Calculated properties

## IrCu5Al [No. 160]
EV93 results
remark: doubtful
density of states within about 0.2 eV of the Fermi energy: 0.448 states/eV per atom

## YHfPt2 [P4/mmm]
AM05 results
density of states within about 0.2 eV of the Fermi energy: 0.751 states/eV per atom
average Fermi velocity: 4.568 10⁵ m/s

## Hf3SiO [Cmcm], +6.75% shear strain between [100] and [010]
DFT (PBEsol) results
density of states within about 0.2 eV of the Fermi energy: 0.318 states/eV per atom
energy difference ΔE with respect to the unstrained lattice: 28.94 meV per atom
σ_shear: 8.892 GPa

## Ga3In2 [No. 166]
HSE06 hybrid DFT results
density of states within about 0.2 eV of the Fermi energy: 0.346 states/eV per atom

## NbAlF3 [No. 221]
vdW-DF3-opt1 results
density of states within about 0.2 eV of the Fermi energy: 1.238 states/eV per atom

## Sc2PtCu2 [I4/mmm], -2.4% uniaxial strain along [110], other dimensions held
DFT (PBEsol) results
density of states within about 0.2 eV of the Fermi energy: 0.375 states/eV per atom
energy difference ΔE with respect to the unstrained lattice: 6.934 meV per atom
uniaxial normal stress (compression negative): -6.080 GPa

## D019 WIr3
vdW-DF-cx results
density of states within about 0.2 eV of the Fermi energy: 0.540 states/eV per atom

## MoTaS4 [P-6m2], -1.5% uniaxial strain along [0001], other dimensions held
r2SCAN-L results
density of states within about 0.2 eV of the Fermi energy: 0.413 states/eV per atom

## ZrTiPd2 [P4/mmm]
DFT-LDA results
density of states within about 0.2 eV of the Fermi energy: 0.921 states/eV per atom
average Fermi velocity: 3.703 10⁵ m/s

## Mo4CrMn3 [P4/mmm], +3% biaxial strain in the (001) plane
DFT-LDA results
density of states within about 0.2 eV of the Fermi energy: 1.333 states/eV per atom
spin polarization near E_F: 44.49 %
largest on-site spin moment: 1.508 Bohr magnetons

## Pt5NiZn4 [No. 123]
PBEsol+SOC results
density of states within about 0.2 eV of the Fermi energy: 0.568 states/eV per atom
largest on-site spin moment: 0.544 Bohr magnetons
maximum absolute site-resolved orbital moment m_orb: 0.026 Bohr magnetons

## Ni5FeCo4 [P4/mmm]
r2SCAN meta-GGA results
density of states within about 0.2 eV of the Fermi energy: 0.887 states/eV per atom
spin polarization near E_F: -70.36 %
largest on-site spin moment: 3.104 Bohr magnetons

## La4Au3Li [No. 25], on the lattice of La4Au3Zn
r2SCAN meta-GGA results
density of states within about 0.2 eV of the Fermi energy: 0.847 states/eV per atom

## AsSb5 [Cm]
SCAN results
density of states within about 0.2 eV of the Fermi energy: 0.074 states/eV per atom

## MoRu2RhAl2 [No. 99]
r2SCAN meta-GGA results
density of states within about 0.2 eV of the Fermi energy: 0.533 states/eV per atom

## Ru4CoNi3 [No. 44], at 10 GPa
BEEF-vdW results
density of states within about 0.2 eV of the Fermi energy: 1.106 states/eV per atom
spin polarization near E_F: -5.03 %
largest on-site spin moment: 0.984 Bohr magnetons

## InBi2Se4 [No. 166]
DFT-LDA results
density of states within about 0.2 eV of the Fermi energy: 0.532 states/eV per atom

## MnPtCu2 [No. 123], at 5 GPa
PBEsol+SOC results
density of states within about 0.2 eV of the Fermi energy: 0.370 states/eV per atom
largest on-site spin moment: 3.750 Bohr magnetons
maximum absolute site-resolved orbital moment m_orb: 0.041 Bohr magnetons

## MgSnBi2 [No. 59]
optB88-vdW results
density of states within about 0.2 eV of the Fermi energy: 0.377 states/eV per atom

## Lu4NO3 [No. 221], on the lattice of Sc4NO3
HSE06 hybrid DFT results
density of states within about 0.2 eV of the Fermi energy: 0.179 states/eV per atom
Hill shear modulus: 168.5 GPa
E_VRH: 435.5 GPa
C11: 793.9 GPa
C12: 127.5 GPa
C44: 102.8 GPa

## Y2ZrIr3 [No. 123], -2% biaxial strain in the (001) plane
BLYP results
remark: doubtful
density of states within about 0.2 eV of the Fermi energy: 0.410 states/eV per atom

## Al5PtPd2 [I4/mmm]
r2SCAN meta-GGA results
density of states within about 0.2 eV of the Fermi energy: 0.203 states/eV per atom
Hill shear modulus: 66.57 GPa
E_VRH: 174.6 GPa
C11: 238.8 GPa
C12: 115.0 GPa
C13: 123.5 GPa

## Ni2AgCu3 [No. 123]
AM05 results
density of states within about 0.2 eV of the Fermi energy: 0.941 states/eV per atom

## Cr3Mn [No. 63], on the lattice of Cr3Ru
r2SCAN meta-GGA results
density of states within about 0.2 eV of the Fermi energy: 1.206 states/eV per atom

## Ti2Ni4ZnAl [No. 164]
r2SCAN meta-GGA results
density of states within about 0.2 eV of the Fermi energy: 0.758 states/eV per atom
Hill shear modulus: 55.42 GPa
E_VRH: 149.9 GPa
C11: 264.6 GPa
C12: 128.4 GPa
C13: 116.3 GPa

## WRu3 [Imm2], -4.5% uniaxial strain along [001], other dimensions held
DFT (PBEsol) results
density of states within about 0.2 eV of the Fermi energy: 0.752 states/eV per atom
average Fermi velocity: 5.124 10⁵ m/s
energy difference ΔE with respect to the unstrained lattice: 57.49 meV per atom
uniaxial normal stress (compression negative): -30.81 GPa

## Pb2CSn [Ama2]
DFT (PBEsol) results
density of states within about 0.2 eV of the Fermi energy: 0.345 states/eV per atom

## Rh2B3 [P63/mmc]
r2SCAN+rVV10 results
density of states within about 0.2 eV of the Fermi energy: 0.394 states/eV per atom

## ZnSnS [No. 156], on the lattice of HgSnS
DFT-LDA results
density of states within about 0.2 eV of the Fermi energy: 0.348 states/eV per atom
average Fermi velocity: 6.728 10⁵ m/s

## VSn2Se6 [No. 12], +3% uniaxial strain along [010]
vdW-DF-C09 results
density of states within about 0.2 eV of the Fermi energy: 0.560 states/eV per atom
spin polarization near E_F: 77.82 %
largest on-site spin moment: 1.327 Bohr magnetons

## Ca2CuO3 [Immm], at 10 GPa
DFT (PBEsol) results
density of states within about 0.2 eV of the Fermi energy: 0.112 states/eV per atom

## RbRuO3 [R-3m], on the lattice of KRuO3
DFT (PBEsol) results
density of states within about 0.2 eV of the Fermi energy: 0.465 states/eV per atom